First-principles data

We ran HSE on the (10-10) surface of LaIrSb in P-62m (19.4 Å film) (remark: doubtful: it includes the strain energy of another functional's geometry) and found that its surface formation energy is 0.88 J m-2.